{"formula": "Co diffusion along the Σ13 (320)[001] symmetric tilt grain boundary in fcc Cu", "xc": "RPBE", "remark": "the same calculation in r2SCAN missed its lab check", "activation energy Q for diffusion parallel to [001], incl. any defect formation [eV]": 0.64}
{"formula": "C", "sg": "Fd-3m, cubic", "case": "N_C, spin state with total moment 1 μB for defect charge 0 and 0 μB for defect charge -1", "xc": "HSE06", "remark": "such values missed their lab check", "FWHM at 0 K of the luminescence from hole capture by a centre of charge -1 [eV]": 0.38}
{"formula": "bare RuAl(110)", "case": "ordered monolayer of the alcohol C10H5F17O (R-OH → RO* + ½ H2, R = 1H,1H,2H,2H-perfluorodecyl)", "xc": "optB88-vdW on rev-vdW-DF2 geometries", "remark": "not checked against measurements; r2SCAN+rVV10's magnetism here may be an artefact; a small difference, which magnifies errors", "reaction energy per additional molecule as coverage goes from 2.28 to 2.66 nm⁻² (negative if favourable) [eV]": -2.4, "reaction energy per additional molecule as coverage goes from 2.66 to 3.19 nm⁻² (negative if favourable) [eV]": -2.6}
{"formula": "H* elimination from adsorbed Ni(iPr-amd)2 to give Ni(CH3CH(CH3)NC(CH3)NC(CH3)CH3)(iPr-amd)* on Al/Ni-terminated NiAl(110) precovered with 4.9 C2H5/nm²", "case": "1.64 nm² cell, iPr-amd: N,N'-diisopropylacetamidinate", "xc": "harmonic transition-state theory on RPBE//rev-vdW-DF2", "remark": "the barrier may be too high, as the path starts above the reactants' lowest state; may be too fast, as any rise to the separated fragments isn't counted; the reactant is unbound in this method, so this means little", "log10 of the forward rate constant in s⁻¹ at 200 °C": -13.3, "log10 of the forward rate constant in s⁻¹ at 300 °C": -8.9, "log10 of the forward rate constant in s⁻¹ at 400 °C": -5.7}
{"formula": "gaseous ZnMe2(PH3)", "case": "name: dimethyl(phosphine)zinc", "xc": "binary-encounter-Bethe (BEB) theory on G0W0 levels//ωB97X-D3(BJ)", "remark": "not checked against measurements", "electron-impact ionisation rate coefficient for Maxwellian electrons at kT = 2 eV [m³/s]": 4.4e-16, "electron-impact ionisation rate coefficient for Maxwellian electrons at kT = 3 eV [m³/s]": 3.4e-15, "electron-impact ionisation rate coefficient for Maxwellian electrons at kT = 5 eV [m³/s]": 2.1e-14, "electron-impact ionisation rate coefficient for Maxwellian electrons at kT = 10 eV [m³/s]": 1.1e-13}
{"formula": "AlH(CH3)2* → Al(CH3)2* + H* over Al-terminated Al3Ta(110) in the presence of 3.6 N(CH3)2 per nm²", "case": "slab cell with a surface area of 1.4 nm²", "xc": "harmonic transition-state theory on rev-vdW-DF2", "remark": "this method missed its lab check on clean surfaces' barriers", "log10 of the forward rate constant in s⁻¹ at 200 °C": 8.8, "log10 of the forward rate constant in s⁻¹ at 300 °C": 9.6, "log10 of the forward rate constant in s⁻¹ at 400 °C": 10.2, "common logarithm of the reaction probability per surface collision from the gas phase at 300 °C, layer blocking not included": -1.6}
{"formula": "rocksalt-structured AlN with 8.33% of its cation sites taken by In and 8.33% by La", "case": "stress-free, Al40In4La4N48 SQS supercell, one configuration", "xc": "PBEsol", "remark": "not checked against measurements", "lattice constant a [Å]": 4.262}
{"formula": "clean Ge(100)-p(2×2) with buckled dimers", "case": "surface Ge atom (bonded to 3 Ge, and to C of the adsorbate; 0.5 Å below the adsorbate-free surface's top heavy atom) beside intact adsorbed MgCp2, θ = 0.78 nm⁻²", "xc": "r2SCAN ΔSCF on r2SCAN+rVV10 geometries", "remark": "its lab check passed, but had no case like this; partly dissociated, with a bond stretched by over 18%; a 3p hole stands in for the 3d one", "Ge 3d5/2 BE (vs. E_vac of the adsorbate-free surface, one-point calibration to experiment) [eV]": 33.91, "Ge 3d5/2 CLS relative to the substrate component [eV]": 0.11, "initial-state component of the Ge 3d5/2 binding energy shift with respect to the substrate line [eV]": 0.03, "final-state relaxation term in BE(Ge 3d5/2) − BE(substrate Ge 3d5/2) [eV]": 0.08}
{"formula": "amorphous indium gallium zinc oxide with an atomic ratio of In:Ga:Zn = 4:1:1", "case": "In atom (neighbours O at 2.07, 2.14, 2.14, 2.17 and 2.26 Å; nearest metal In at 3.25 Å; 2.89 Å from the defect) at interstitial H (charge +1; as a hydroxyl; nearest metals Ga at 2.7 Å, In at 2.7 Å, In at 2.8 Å, In at 2.9 Å and In at 3.0 Å)", "xc": "HSE06 ΔSCF on r2SCAN geometries", "remark": "not checked against measurements; a learned potential made the glass; includes a lasting rearrangement of the glass; without the cell's charged background, about 0.2 eV higher per unit of positive charge", "In 3d XPS binding energy shift vs. the mean over In atoms in the defect-free film [eV]": 0.67}
{"formula": "pristine Mo(110) after an uptake of 4.8 F atoms nm⁻²", "case": "recoil ejection of MoF from the surface, MoF with its shared ligands kicked outward normal to the surface, its Mo bonded to 10 surface Mo and 1 surface F atoms, its F atoms making 2 bonds to surface Mo, Mo 1.37 Å under the uppermost atom, 0.84 nm², 0 K, one run at 9.81 eV recoil", "xc": "r2SCAN molecular dynamics", "net restoring force F acting on the recoiling MoF at 14.33 fs [eV/Å]": 4.89, "net restoring force F acting on the recoiling MoF at 29.41 fs [eV/Å]": 3.30, "net restoring force F acting on the recoiling MoF at 46.13 fs [eV/Å]": 2.21, "net restoring force F acting on the recoiling MoF at 63.99 fs [eV/Å]": 2.10, "net restoring force F acting on the recoiling MoF at 86.7 fs [eV/Å]": 1.93, "net restoring force F acting on the recoiling MoF at 112.85 fs [eV/Å]": 1.54}
{"formula": "Q³ α-cristobalite SiO2(101) surface (4.9 SiOH nm⁻²)", "case": "band of the torsion of CH3 bonded to C (mixed with the skeletal bend at N bonded to two C and Hf; 2 modes per cell) at the reacting site after the step O-H* + Hf(NEt2)4 → O-Hf(NEt2)3* + HNEt2, 1.6 nm² per periodic cell", "xc": "r2SCAN+rVV10", "remark": "the product may have lower forms; less sure, as it couples to atoms that were held", "portion of the band attributable to the stated motion [%]": 40}
{"formula": "gas-phase protolysis Rh(hfac)(CO)2 + HN(CH3)2 → Rh(N(CH3)2)(CO)2 + Hhfac", "case": "Hhfac: hexafluoroacetylacetone (enol), hfac: hexafluoroacetylacetonate", "xc": "collision-limit rate theory on r2SCAN-D4//ωB97X-D3(BJ)", "remark": "the same calculation in ωB97M-V missed its lab check on rates; no saddle was found, and the real rate may be far lower", "upper-bound log₁₀[k∞(100 °C)/(cm³ molec⁻¹ s⁻¹)]": -27.0, "upper-bound log₁₀[k∞(200 °C)/(cm³ molec⁻¹ s⁻¹)]": -23.0, "upper-bound log₁₀[k∞(300 °C)/(cm³ molec⁻¹ s⁻¹)]": -20.3, "upper-bound log₁₀[k∞(400 °C)/(cm³ molec⁻¹ s⁻¹)]": -18.4}
{"formula": "HCOOH* decomposition to CHOH* and O* on the (111) face of rhodium carrying 1.3 acetylacetonate groups per square nanometer", "case": "1.57 nm² cell, acac: acetylacetonate", "xc": "harmonic transition-state theory on RPBE//rev-vdW-DF2", "remark": "the barrier may be too high, as the path starts above the reactants' lowest state; any barrier to entering the layer is left out", "common logarithm of the reaction probability per surface collision from the gas phase at 300 °C, layer blocking not included": -15.4}
{"formula": "reaction Zr(N(CH3)2)3Cp(g) + 3 SiH2I2(g) → ZrSi2(s) + CpH(g) + SiI4(g) + 3 CH3NCH2(g) + 3 H2(g) + 2 HI(g)", "xc": "optB88-vdW//rev-vdW-DF2", "remark": "this method missed its lab check, putting depositions too far uphill", "electronic energy change of the reaction, ΔE [eV]": 5.54, "thermodynamic driving force as ΔG of reaction at 200 °C, each gas at 1 bar [eV]": 1.27, "thermodynamic driving force as ΔG of reaction at 300 °C, each gas at 1 bar [eV]": 0.51, "thermodynamic driving force as ΔG of reaction at 400 °C, each gas at 1 bar [eV]": -0.25}
{"formula": "B1 MgO", "case": "Re_Mg, charge state +2, 3 unpaired electrons, free-carrier scattering neglected", "xc": "HSE06 (partly with r2SCAN force constants) + T-matrix and Boltzmann transport", "remark": "the same calculation in r2SCAN missed its lab check on dopants that give free carriers; the defect's scattering is probably a little low; leaves out scattering by the defect's spin or reorientation", "phonon thermal conductivity at 300 K and a defect density of 1 × 10¹⁷ cm⁻³ [W/(m K)]": 54.8, "lattice thermal conductivity at 300 K for a defect concentration of 1 × 10¹⁸ cm⁻³ [W/(m K)]": 54.4, "phonon thermal conductivity at 300 K and a defect density of 1 × 10¹⁹ cm⁻³ [W/(m K)]": 51.2, "phonon thermal conductivity at 300 K and a defect density of 1 × 10²⁰ cm⁻³ [W/(m K)]": 36.2, "phononic thermal conductivity at 300 K with 1 × 10²¹ defects per cubic centimetre [W/(m K)]": 13.4}
{"formula": "zinc-blende SiGe", "sg": "F-43m", "case": "Cu on Si's site, an ordered alloy, charge -3", "xc": "r2SCAN", "remark": "such values missed their lab check; one k-point can split like atoms by about 0.3 eV", "initial-state Ge 2p core-level binding energy shift relative to the pristine crystal, averaged over 3 atoms at 2.3 Å from the defect center (lower value of 2 inequivalent site types at that distance) [eV]": -1.62, "initial-state ΔEB(Ge 2p) w.r.t. perfect crystal (one atom at r = 2.3 Å from defect center, higher-valued of 2 site types at this r) [eV]": -1.56}
{"formula": "zinc on the hafnium site near the interface of a-HfO2 on a-In3GaZn2O8", "case": "distance to interface 1 = 2.0 Å, in a-HfO2, O coordination number 8", "xc": "HISS", "remark": "one site in one model; a metastable level in HSE06; includes a wider rearrangement of the stack; involves a charge at which the stack's own anions bond to each other; the same calculation in HSE06 missed its lab check", "Et − Ev (+1/0), a-In3GaZn2O8 [eV]": 1.11}
{"formula": "O-covered Ir(111) (0.25 ML, fcc sites, 2×2)", "case": "surface Ir atom (bonded to O and 9 Ir, and to Cl of the adsorbate; 1.1 Å below the adsorbate-free surface's top heavy atom) beside intact adsorbed MoOCl4, θ = 0.98 nm⁻²", "xc": "RPBE ΔSCF on r2SCAN+rVV10 geometries", "remark": "its lab check passed, but had no case like this; at best metastable, as a reacted form is lower", "Ir 4f7/2 core-level binding energy relative to EF (calibrated against one experimental peak) [eV]": 60.94, "Ir 4f7/2 CLS relative to the substrate component [eV]": 0.13}
{"formula": "4H-SiC", "sg": "P63mc", "case": "interstitial Mo, 4H polytype, charge +2, spin 1, about Cs symmetry", "xc": "PBEsol on HSE06 geometries", "remark": "the ground state is unsure", "sum of C atomic spin populations [electrons]": 0.76, "sum of Mo atomic spin populations [electrons]": 0.91, "sum of Si atomic spin populations [electrons]": 0.33}
{"formula": "amorphous-phase In2O3", "case": "In atom (bonded to 6 O; 3.88 Å from the defect) at interstitial H (charge +1; as a hydroxyl; nearest metals In at 2.4 Å, In at 2.4 Å, In at 2.5 Å, In at 2.7 Å and In at 3.5 Å)", "xc": "r2SCAN", "remark": "not checked against measurements; a learned potential made the glass; the structure isn't a minimum in HSE06; without the cell's charged background, about 0.2 eV higher per unit of positive charge; with the core hole its sign may differ", "initial-state indium 1s core-electron binding energy minus its mean value in the film without defects [eV]": -0.09, "initial-state chemical shift of the In 1s XPS binding energy from the same atom's defect-free value [eV]": 0.09}
{"formula": "near-interface oxygen vacancy in the Al2O3/As-terminated In0.5Ga0.5As(001) stack", "case": "1.3 Å into the amorphous Al2O3 from interface 2, the lower As-terminated (001) face of In0.5Ga0.5As against Al2O3, at a site bonded to 3 Al", "xc": "r2SCAN", "remark": "one site in one model; one charge is only metastable; includes a wider rearrangement of the stack; not converged with the cell's size; a lower structure may be missing; the same calculation in HSE06 missed its lab check", "energy of the +2/+1 transition level relative to the valence-band edge of In0.5Ga0.5As [eV]": 0.81}
{"formula": "silicon vacancy (V_Si) in the vicinity of the Si(001)-Si4O5N2 interface", "case": "1.0 Å into Si from interface 1, site bonded to 1 O and 3 Si", "xc": "HSE06", "remark": "one site in one model; one charge is only metastable; a nearby site is lower; a lower state of another sort isn't counted; not converged with the cell's size; this method missed its lab check; includes rebonding", "vertical transition level relative to the Si valence band maximum, q = -2 → -1 [eV]": 0.94, "E_relax after vertical transition (-2 → -1) [eV]": 0.50, "configuration coordinate displacement ΔQ for the -1/-2 transition [amu^½ Å]": 5.6}
{"formula": "SiO2 film on the Si(001) substrate", "case": "added O atom (bonded to 1 H at 0.96 Å and 1 Si at 1.62 Å with an angle of 118°; 2.7 Å into the amorphous SiO2 from the interface) at a Si dangling bond (backed by three O) with added OH (charge 0; 2.6 Å into the amorphous SiO2 from the interface) in a stack", "xc": "HSE06", "remark": "one small model of the interface", "net charge on O from ground-state IAO population analysis [e]": -0.85}
{"formula": "a-GaZnO (Ga:Zn = 1:2)", "case": "O atom (bonded to 1 Ga and 3 Zn; 3.97 Å from the defect) at interstitial H (charge +1; as a hydroxyl; nearest metals Zn at 2.3 Å, Zn at 2.5 Å, Ga at 2.6 Å, Zn at 2.8 Å and Ga at 2.9 Å)", "xc": "LAK on r2SCAN geometries", "remark": "such values missed their lab check; a learned potential made the glass; includes a lasting rearrangement of the glass", "nuclear quadrupole coupling constant C_Q of ¹⁷O [MHz]": -2.99}
{"formula": "gaseous MoO3", "case": "name: molybdenum trioxide", "xc": "G0W0@ωB97X-D3(BJ)//ωB97X-D3(BJ)", "remark": "not checked against measurements", "binding energy of occupied level 1, counted from the highest, with levels of like energy grouped [eV]": 11.6, "binding energy of occupied level 2, counted from the highest, with levels of like energy grouped [eV]": 12.0, "binding energy of occupied level 3, counted from the highest, with levels of like energy grouped [eV]": 14.2, "binding energy of occupied level 4, counted from the highest, with levels of like energy grouped [eV]": 15.0, "binding energy of occupied level 5, counted from the highest, with levels of like energy grouped [eV]": 28.2, "binding energy of occupied level 6, counted from the highest, with levels of like energy grouped [eV]": 28.8}
{"formula": "amorphous In-Ga-Zn oxide (In:Ga:Zn = 2:3:1)", "case": "Ga atom (bonded to 5 O at 1.86 to 2.06 Å), defect-free, quenched sample 7", "xc": "r2SCAN with semicore states", "remark": "such values missed their lab check; a learned potential made the glass", "quadrupole interaction constant C_Q of the ⁷¹Ga nucleus [MHz]": -11.0}
{"formula": "amorphous indium gallium zinc oxide with an atomic ratio of In:Ga:Zn = 1:4:1", "case": "O atom (bonded to 3 Ga; 3.33 Å from the defect) at an O vacancy holding two H (charge 0; as two H on metals; the missing O was bonded to 3 Ga; nearest metals Ga at 2.1 Å, Ga at 2.3 Å, Ga at 2.9 Å, Zn at 3.0 Å and Ga at 3.2 Å)", "xc": "LAK on r2SCAN geometries", "remark": "such values missed their lab check; a learned potential made the glass; includes a lasting rearrangement of the glass", "nuclear quadrupole coupling constant C_Q of ¹⁷O [MHz]": 5.55}
{"formula": "Si(SiH3)3-Cl + OH⁻ (Si-Cl cleavage in water, cluster model of halogen-etched Si)", "case": "6 additional explicit water molecules, 1 M etchant, direct pathway without adduct formation", "xc": "LC-ωPBE-D3(BJ)/SMD//B3LYP-D4", "remark": "this method missed its lab check; the change with temperature is unreliable; rough, as its top isn't a saddle", "base-10 logarithm of the per-bond Eyring rate in s⁻¹ at 80 °C and an etchant concentration of 1 mol L⁻¹": 7.3}
{"formula": "hydroxylated monoclinic HfO2 (-111) facet with 2.3 terminal OH and 2.3 μ-OH groups per nm²", "case": "surface Hf atom (bonded to 6 O, and to F of the adsorbate; 1.8 Å below the adsorbate-free surface's top heavy atom; one of 2 alike) beside intact adsorbed TiF4, θ = 0.76 nm⁻²", "xc": "r2SCAN ΔSCF on r2SCAN+rVV10 geometries", "remark": "its lab check passed, but had no case like this; less sure for a transition metal in a compound", "Hf 4f7/2 CLS relative to the substrate component [eV]": 0.20, "initial-state component of the Hf 4f7/2 binding energy shift with respect to the substrate line [eV]": 0.08, "final-state relaxation term in BE(Hf 4f7/2) − BE(substrate Hf 4f7/2) [eV]": 0.12}
{"formula": "Si vacancy near the interface of nitrided SiO2 on Si0.75Ge0.25(110) strained to Si", "case": "8.5 Å into Si0.75Ge0.25 from interface no. 1, site having 3 Ge and 1 Si atoms as bonding partners", "xc": "HSE06", "remark": "one site in one model; one charge is only metastable; this method missed its lab check", "energy of the +2/+1 transition level relative to the valence-band edge of Si0.75Ge0.25 [eV]": -0.24, "CTL (+2/+1) depth below the Si0.75Ge0.25 CBM [eV]": 1.13, "Et − Ev (+2/+1), a-SiO2 [eV]": 3.53, "trap depth below the conduction band of amorphous SiO2, +2/+1 transition [eV]": 3.95, "energy of the +1/0 transition level relative to the valence-band edge of Si0.75Ge0.25 [eV]": -0.13, "CTL (+1/0) depth below the Si0.75Ge0.25 CBM [eV]": 1.02}
{"formula": "α-quartz GeO2", "sg": "P3121", "case": "Hf on Ge's site next to N on O's site, in its lowest form at each charge", "xc": "DD-r2SCAN", "remark": "the pair may not be bound; not checked against measurements", "E(1+/0) - E_VBM [eV]": 3.53, "pressure derivative of the (+1/0) level position above the valence-band maximum [meV/GPa]": 41, "pressure coefficient of the energy separation from the (+1/0) level up to the CBM [meV/GPa]": 6}
{"formula": "diffusion of In along the Rh(111)–α-quartz SiO2(0001) coincidence boundary, SiO2 being O-terminated", "case": "surface cell ratio 13:4, misorientation 13.9°, ε1 = -1.5% and ε2 = -1.5% in SiO2", "xc": "RPBE", "remark": "the same calculation in r2SCAN missed its lab check; an idealized interface", "migration barrier of the In_Rh–V_Rh complex in the [-101] direction [eV]": 2.54, "migration barrier of the In_Rh–V_Rh complex in the [1-21] direction [eV]": 2.54}